Compound & Space group & Case & Functional & Remark & a_iso(⁶⁷Zn) [MHz] & b(⁶⁷Zn) (hyperfine convention A∥ = a + 2b) [MHz] \\
\hline
wurtzite ZnO & P63mc & Ag on Zn's site next to a vacancy of Zn, charge -2, spin 1/2, about Cs symmetry, nucleus: Zn with 4 O at 1.89 to 1.99 Å, 3.19 Å from the atom with the most spin, mean of 2 alike & HSE06 & the isotropic part lacks core polarization & -7.38 & -0.81 \\
monoclinic Ga2O3 & - & nearest-neighbor Zn_Ga–Hf_Ga pair, charge +1, spin 1/2, on the Ga site with 4 O at a mean 1.84 Å and the Ga site with 6 O at a mean 2.00 Å, about C1 symmetry, nucleus: Zn with 4 O at 1.90 to 1.98 Å, part of the defect, 1.98 Å from the atom with the most spin & r²SCAN on HSE06 geometries & the isotropic part lacks core polarization & -11.0 & -1.83 \\